DFT results

With HSE06 (partly with r2SCAN force constants) + T-matrix and Boltzmann transport, we obtain for Er on the Ga site (Er_Ga) in zinc-blende gallium(III) arsenide (charge state 0, 1×10²⁰ defects per cm³) (remark: the same calculation in r2SCAN missed its lab check; from a small supercell, whose images affect the defect strongly) a lattice thermal conductivity at 300 K with defect scattering from the mass difference only of 30.3 W m⁻¹ K⁻¹ and a phonon thermal conductivity at 300 K with defect-induced force-constant changes but no mass difference of 24.3 W m⁻¹ K⁻¹.
With ωB97M-V//r2SCAN+rVV10, we obtain for the reaction O-H* + (O)2ZrCl2* → (O)3ZrCl* + HCl (later ligand exchange; following O-H* + ZrCl4 → O-ZrCl3* + HCl and then O-H* + O-ZrCl3* → (O)2ZrCl2* + HCl; the grafted Zr is bonded to two O and one OH of the surface) on amorphous SiO2 with 4.1 OH per nm² (1.45 nm² cell) (remark: not checked against measurements; one patch of a glass that a learned potential made) a reaction energy with products at infinite separation of 1.26 eV, a surface reaction energy excluding product desorption of 0.75 eV and an energy needed to release the adsorbed product into the gas phase of 0.51 eV.